Simulation summary

bare Mo(110), (benzene)(1,3-cyclohexadiene)ruthenium adsorbed, 1.12 nm² cell by RPBE//r2SCAN+rVV10 (remark: not checked against measurements; crowded by its periodic images; the adsorbed molecule has a nearly broken bond) => molecular adsorption energy (negative if bound) -1.91 eV
methylated a-SiO2 (SiOCH model) with 2.8 Si-CH3 and 1.4 OH per nm², AlCl3 adsorbed on a full inhibitor layer of (dimethylamino)trimethylsilane (bound by SiMe3(NMe2) + H* → SiC3H9* + C2H7N; 0.7 per nm²), supercell area of 1.45 nm² by optB88-vdW//r2SCAN+rVV10 (remark: not checked against measurements; one patch of a glass that a learned potential made; the slab may have a lower form) => molecular adsorption energy (negative if bound) -1.21 eV
Cu(111) (clean surface), (diisopropylamino)silane adsorbed, supercell area of 0.88 nm² by optB88-vdW//r2SCAN+rVV10 (remark: not checked against measurements) => molecular adsorption energy (negative if bound) -0.71 eV
amorphous Si3N4 with 4.3 NH2 and 4.3 NH per nm², MoCl5 adsorbed on a full inhibitor layer of benzoic acid (bound by PhCOOH + NH2* → C7H5O2* + NH3; 4.3 per nm²), 1.16 nm² cell by rev-vdW-DF2//r2SCAN+rVV10 (remark: not checked against measurements; one patch of a glass that a learned potential made; the slab has a lower form) => molecular adsorption energy (negative if bound) -0.59 eV
amorphous InGaZnO4 film surface with an areal OH density of 6.9/nm², Mo(CO)6 adsorbed, supercell area of 1.16 nm² by rev-vdW-DF2//r2SCAN+rVV10 (remark: not checked against measurements; one patch of a glass that a learned potential made; the slab has a lower form) => molecular adsorption energy (negative if bound) -0.62 eV
TiN (100), bare, ethanethiol adsorbed, supercell area of 1.16 nm² by r2SCAN+rVV10 (remark: not checked against measurements) => molecular adsorption energy (negative if bound) -0.85 eV
Ru(0001) (clean surface), H2O adsorbed on a full inhibitor layer of acetylacetone (enol) (bound by Hacac → C5H7O2* + ½ H2; 2.5 per nm²), supercell area of 1.57 nm² by r2SCAN+rVV10 (remark: this method missed its lab check on layers' densities and losses) => molecular adsorption energy (negative if bound) -0.65 eV
amorphous Ta2O5 film surface with an areal OH density of 4.7/nm², tricarbonyl(trimethylenemethane)ruthenium adsorbed on a full inhibitor layer of (dimethylamino)trimethylsilane (bound by SiMe3(NMe2) + H* → SiC3H9* + C2H7N; 3.9 per nm²), less one molecule per cell,, supercell area of 1.27 nm² by HSE06-D3(BJ)//r2SCAN+rVV10 (remark: not checked against measurements; one patch of a glass that a learned potential made; the slab has a lower form) => molecular adsorption energy (negative if bound) -0.55 eV
Co(0001) (clean surface), bis(ethylcyclopentadienyl)ruthenium adsorbed on a full inhibitor layer of aniline (bound by aniline → C6H6N* + ½ H2; 2.0 per nm²), supercell area of 1.47 nm² by optB88-vdW//r2SCAN+rVV10 (remark: not checked against measurements; the inhibitors move aside, over an unknown barrier) => molecular adsorption energy (negative if bound) -1.29 eV
amorphous Al2O3 film surface with an areal OH density of 7.2/nm², H2O adsorbed on a full inhibitor layer of aniline (bound by aniline + OH* → C6H6N* + H2O; 4.5 per nm²), supercell area of 1.11 nm² by HSE06-D3(BJ)//r2SCAN+rVV10 (remark: r2SCAN+rVV10 missed its lab check on layers' densities and losses; one patch of a glass that a learned potential made; the slab has a lower form) => molecular adsorption energy (negative if bound) -0.86 eV
W(110) (clean surface), MoCl5 adsorbed on a full inhibitor layer of trimethoxy(phenyl)silane (bound by SiPh(OMe)3 → SiC9H13O3* + ½ H2; 1.3 per nm²), supercell area of 1.48 nm² by rev-vdW-DF2//r2SCAN+rVV10 (remark: not checked against measurements) => molecular adsorption energy (negative if bound) -3.01 eV
Pt(111) (clean surface), MoCl5 adsorbed on a full inhibitor layer of 3-hexyne (bound by hexyne → C6H9* + ½ H2; 3.0 per nm²), supercell area of 1.67 nm² by optB88-vdW//r2SCAN+rVV10 (remark: not checked against measurements; the adsorbed precursor is ionized, so this holds only at about one per cell) => molecular adsorption energy (negative if bound) -1.66 eV
Cu2O(100) with 5.6 bridging OH/nm² (model of native copper oxide), bis(ethylcyclopentadienyl)ruthenium adsorbed, supercell area of 1.43 nm² by rev-vdW-DF2//r2SCAN+rVV10 (remark: not checked against measurements) => molecular adsorption energy (negative if bound) -0.87 eV
amorphous HfO2 film surface with an areal OH density of 6.7/nm², HfCl4 adsorbed on a full inhibitor layer of ethanol (bound by EtOH + OH* → C2H5O* + H2O; 5.9 per nm²), less one molecule per cell,, supercell area of 1.19 nm² by rev-vdW-DF2//r2SCAN+rVV10 (remark: not checked against measurements; it binds more strongly between the inhibitors; one patch of a glass that a learned potential made) => molecular adsorption energy (negative if bound) -0.52 eV
Si(100)-(2×1) with two H per dimer, one on each dimer atom, PH3 adsorbed, supercell area of 1.18 nm² by optB88-vdW//r2SCAN+rVV10 (remark: not checked against measurements) => molecular adsorption energy (negative if bound) -0.26 eV